Simulation summary

Calculations on Cd on Ga's site next to a vacancy of Ga in zinc-blende GaP (F-43m) with HSE06 (remark: Cd_Ga–v_Ga can rearrange into a lower defect; v_Ga can rearrange into a lower defect) yield a complex binding energy for (Cd_Ga–v_Ga)²⁻ from Cd_Ga¹⁻ + v_Ga¹⁻ (positive means attraction) of 0.26 eV, a complex binding energy for (Cd_Ga–v_Ga)³⁻ from Cd_Ga¹⁻ + v_Ga²⁻ (positive means attraction) of -0.33 eV and a complex binding energy for (Cd_Ga–v_Ga)⁴⁻ from Cd_Ga¹⁻ + v_Ga³⁻ (positive means attraction) of -0.91 eV.